interstitial O2 molecule in amorphous In-Ga-Zn oxide (In:Ga:Zn = 3:2:1), at a site beside a void where it rests at charge 0 as a triplet O2 molecule, with O bonded to no metal, and O bonded to In at 2.58 Å | HSE06 (relaxed in HSE06) (remark: a learned potential made the glass; not checked against measurements, and a related check on crystals missed; one site in one model) | (0/−2) thermodynamic transition level below the conduction band edge 0.51 eV | (0/−1) thermodynamic transition level below the conduction band edge 0.71 eV | (−1/−2) thermodynamic transition level below the conduction band edge 0.32 eV
nitrogen incorporated in place of oxygen in an amorphous In-Zn-O network (In-to-Zn ratio of 1 to 1), at an O site originally bonded to Zn at 1.97 Å, In at 2.17 Å, In at 2.17 Å, In at 2.22 Å | DFT (r2SCAN) (remark: a learned potential made the glass; not checked against measurements, and a related check on crystals missed; a single hole may be bound too weakly; one site in one model) | (0/−1) thermodynamic transition level below the conduction band edge 0.31 eV | (0/−1) thermodynamic transition level above the valence band edge 0.52 eV
interstitial O in a-InGaZnO4 cooled at a rate of 3 K ps⁻¹, at a site where it rests at charge 0 as a peroxide ion, with O bonded to Ga at 2.02 Å, In at 2.22 Å, and O bonded to In at 2.16 Å, In at 2.24 Å | hybrid DFT (HSE06) (remark: a learned potential made the glass; not checked against measurements, and a related check on crystals missed; the RPA puts such levels lower in energy; one site in one model) | (0/−2) thermodynamic transition level below the conduction band edge 1.02 eV
N on O's site in amorphous Ga-Zn oxide (Ga:Zn = 2:1), at an O site originally bonded to Ga at 1.85 Å, Ga at 2.03 Å, Zn at 2.12 Å, Zn at 2.15 Å | hybrid DFT (HSE06) (remark: a learned potential made the glass; not checked against measurements, and a related check on crystals missed; the RPA puts such levels lower in energy; one site in one model; includes a lasting rearrangement of the glass) | (+1/−1) thermodynamic transition level below the conduction band edge 1.24 eV
H interstitial in amorphous In-Ga-Zn-O (In:Ga:Zn = 2:1:2), 161-atom sample no. 3 | DFT (r2SCAN) (remark: a learned potential made the glass; not checked against measurements; the RPA puts such levels lower in energy) | Ec − E(+1/-1) between the ground-state sites of the two charge states (q = -1: hydride only) -1.20 eV
N on O's site in amorphous In-Ga-Zn oxide (In:Ga:Zn = 3:1:1), at an O site originally bonded to In at 2.03 Å, In at 2.06 Å, In at 2.09 Å | DFT (r2SCAN) (remark: a learned potential made the glass; not checked against measurements, and a related check on crystals missed; a single hole may be bound too weakly; one site in one model) | (+1/0) thermodynamic transition level below the conduction band edge 0.12 eV | (0/−1) thermodynamic transition level below the conduction band edge -0.05 eV | (+1/0) thermodynamic transition level above the valence band edge 0.94 eV | (0/−1) thermodynamic transition level above the valence band edge 1.12 eV
fluorine incorporated in place of oxygen in an amorphous oxide of In, Ga and Zn in the atomic ratio 1:3:6, at an O site originally bonded to Ga at 1.83 Å, Zn at 2.04 Å, In at 2.13 Å | DFT (r2SCAN) (remark: a learned potential made the glass; not checked against measurements; one site in one model; in a larger cell the conduction band may take its electrons) | (+1/−1) thermodynamic transition level below the conduction band edge -0.66 eV
molybdenum adatom on free-standing monolayer hexagonal BN | rev-vdW-DF2 (remark: the conduction band edge is a weakly bound state; such values missed their lab check) | (+1/0) thermodynamic transition level below the conduction band edge 3.51 eV